Computed values

monoclinic CrBiCa2O6 (P21/c) | r2SCAN+rVV10 | volume per atom 12.0 A^3/atom
tetragonal PdCuS2 (P42/mmc) | DFT-r2SCAN | ρ_calc 5.37 g/cm^3 | E_compound − E_competing phases 30 meV/atom | cohesion energy 3.82 eV atom⁻¹ | D(E_F) 0.53 per eV per atom
monoclinic HgAg2SiTeSe3 (Cm) | HSE06 with spin-orbit coupling where it matters, averaged at 300 K, over all directions | avg. m_h* at the HSE06 level 0.68 m_0
orthorhombic Ni5LaGe3 (Cmcm) | DFT-r2SCAN | ρ_calc 8.08 g/cm^3 | E_compound − E_competing phases -20 meV/atom | cohesion energy 4.83 eV atom⁻¹ | D(E_F) 0.54 per eV per atom
Nb20Si12C (P-31m), no spin | DFT-r2SCAN | calculated energy gap 0.00 eV
orthorhombic Ga2MgGeN4 (Pmn21) | G₀W₀@r2SCAN (with r2SCAN's spin-orbit coupling added) | calculated min. direct gap (G0W0, incl. SOC) 3.99 eV | calculated difference between the direct and fundamental band gaps (G0W0+SOC) 0.00 eV
orthorhombic AlNi2Tb2 (Cmmm) | DFT-r2SCAN (remark: 4f moments left out) | magnetic moment per atom 0.00 Bohr magnetons per atom
Ca2Rh3Si5 (C2/c), (20-1) surface | DFT-r2SCAN | workfunction 3.96 eV
trigonal InGeSe3 (P-31m) | vdW-DF3-opt2 | ρ_calc 5.51 g/cm^3 | E_compound − E_competing phases -32 meV/atom
triclinic V9O22 (P-1) | r2SCAN+U | volume per atom 12.3 A^3/atom
CaMg14FeO16 (Pmmm), (001) surface | r2SCAN+U+rVV10 | surface energy γ 1.06 J/m2
orthorhombic V2TaO (Cmcm), no spin | DFT-r2SCAN | E_f -0.65 eV atom⁻¹
monoclinic ordered Ta2.5Nb0.5C2 (C2/m), isolated Co impurity | DFT-r2SCAN | enthalpy of solution of Co 1.93 eV | Co dissolution enthalpy under solute-saturated conditions 1.93 eV | ΔV per Co atom -3.9 Å3
NaInSb (P-3m1) | DFT-r2SCAN | E_f -0.38 eV atom⁻¹
orthorhombic SnZnSrSe4 (Fdd2) | DFT-HSE06 | calculated energy gap 2.58 eV; vs expt.: SnZnSrSe4 (orthorhombic): band gap = 1.82 eV
cubic Y2Pb2O7 (Fd-3m), (211) facet | HSE06, as a correction to r2SCAN+rVV10 (remark: a learned potential puts a cut that couldn't be used 0.29 J/m² lower) | HSE06 ionisation potential (IP) 6.40 eV | HSE06 electron affinity of the most stable surface 4.05 eV
monoclinic dilithium oxalate (P21/c) | r2SCAN+rVV10 (on a learned potential's structures, which DFT didn't relax again where its forces were small, with any size correction from that potential's own relaxations) | lowest energy barrier for long-range migration of interstitial Cu 0.489 eV
tetragonal LiYS2O8 (I-4) | DFT-r2SCAN | magnetic moment per atom 0.00 Bohr magnetons per atom
orthorhombic Rh5Sc6 (Immm) | DFT-r2SCAN | compression modulus 125 GPa
tetragonal Ni4BaKP4 (P4/mmm) | DFT-r2SCAN | ρ_calc 4.83 g/cm^3 | E_compound − E_competing phases 24 meV/atom | cohesion energy 4.23 eV atom⁻¹ | D(E_F) 0.64 per eV per atom
Ca6MoO8 (Fm-3m) | r2SCAN+U | magnetic moment per atom 0.00 Bohr magnetons per atom
monoclinic HgCu2GeTeS3 (Cm) | DFT-HSE06 | calculated E_g^dir 0.88 eV
β-NaFeO2-type magnesium tin nitride, (320) facet | r2SCAN+rVV10 (remark: may be polar) | surface energy γ 2.06 J/m2
monoclinic MnBi8Lu7O32 (C2) | B3LYP | calculated energy gap 1.44 eV